At the GGA-PBEsol level, rhombohedral Ga5P4As in R3m, No. 160 shows a hole effective mass (harmonic mean over directions) of 0.197 m_0.
At the r2SCAN meta-GGA level, tetragonal GaAl2PAs2 in I-4m2, No. 119 (+1% uniaxial strain along [001]) (remark: without LO-TO splitting) shows a top zone-centre optical mode of 423 cm⁻¹.